DFT results

Calculations on löllingite-type ruthenium diarsenide with r²SCAN (remark: doubtful: it includes the strain energy of another functional's geometry) yield a formation enthalpy of -0.46 eV per atom.
With revPBE, we obtain for hexagonal Y8BiSb3S6 (space group P-6m2) (remark: doubtful: it includes the strain energy of another functional's geometry) a formation enthalpy of -1.47 eV per atom.
With LDA, we obtain for I-AuBr (space group I41/amd) a formation enthalpy of -0.19 eV per atom. Measurements on AuBr (phase not stated) find a formation enthalpy of -3.34 kcal/mol (298.15 K).
Calculations on FePt2Ni (space group Pmmm) with PBEsol yield a formation enthalpy of -0.18 eV per atom.
With PBE+D3(BJ), we obtain for Cu2WP2Cl2 (space group Fmm2) a formation enthalpy of -0.05 eV per atom.
Calculations on monoclinic CoNi3Si4 (space group Pm) with PBEsol yield a formation enthalpy of -0.61 eV per atom.
With r²SCAN, we obtain for tetragonal ordered Hf0.25Zr0.5Ti0.25O2 (space group I-4) a formation enthalpy of -3.63 eV per atom.
With r²SCAN, we obtain for monoclinic zirconium silicate (space group P2) a formation enthalpy of -3.20 eV per atom. In the lab, ZrSiO4 (zircon, I41/amd) shows a formation enthalpy of -2034.2 kJ/mol, or -3.5138 eV/atom (298 K).
Calculations on cubic Ba2ZrTaO6 (space group Fm-3m) with PBE yield a formation enthalpy of -3.07 eV per atom.
With PBEsol, we obtain for an atomically thin sheet of ordered AlTa0.75Nb0.25Te4 a formation enthalpy of -0.24 eV per atom.
With PBE+rVV10L, we obtain for cubic ZnSb2 (space group Pa-3) (remark: doubtful: it includes the strain energy of another functional's geometry) a formation enthalpy of 0.15 eV per atom.
With rev-vdW-DF2, we obtain for trigonal MoSeTe (space group P3m1) a formation enthalpy of -0.44 eV per atom.
Calculations on rhombohedral ordered GaP0.5As0.25Sb0.25 (space group R3m) with r²SCAN yield a formation enthalpy of -0.37 eV per atom.
With MACE-MPA-0 (machine-learned potential), we obtain for BeZn2S2Se (space group Imm2) a formation enthalpy of -0.83 eV per atom.
With PBE, we obtain for triclinic Al3InGa2As6 (space group P1) a formation enthalpy of -0.38 eV per atom.
With PET-MAD-S 1.6 (machine-learned potential), we obtain for cubic Pt3Au (space group Pm-3m) a formation enthalpy of 0.05 eV per atom.
Calculations on trigonal Pb3SSeTe (space group P3m1) with PBEsol yield a formation enthalpy of -0.48 eV per atom.
With SevenNet-l3i5 (machine-learned potential), we obtain for tetragonal CoIr (space group P4/nmm) a formation enthalpy of 0.00 eV per atom.
With r²SCAN, we obtain for Sn2Si2GeC3 (space group R3m) (remark: doubtful: it includes the strain energy of another functional's geometry) a formation enthalpy of 0.38 eV per atom.
With PET-MAD-S 1.6 (machine-learned potential), we obtain for orthorhombic ordered W0.5Mo0.5Te2 (space group Pmn21) (remark: doubtful: it includes the strain energy of another functional's geometry) a formation enthalpy of -0.18 eV per atom.
Calculations on In3Ga2AlP6 (space group Pm) with optB88-vdW (remark: doubtful: it includes the strain energy of another functional's geometry) yield a formation enthalpy of -0.35 eV per atom.
Calculations on CrF3 (space group R-3c) with PBEsol yield a formation enthalpy of -2.61 eV per atom. In experiments on it, the formation enthalpy is -1159 kJ/mol (hexagonal, 298 K).
With r²SCAN, we obtain for orthorhombic K2Na2AsCl (space group Pmn21) (remark: doubtful: it includes the strain energy of another functional's geometry) a formation enthalpy of -1.00 eV per atom.
With PET-OMat-S (machine-learned potential), we obtain for orthorhombic Co3Ag (space group Pmmn) a formation enthalpy of 0.31 eV per atom.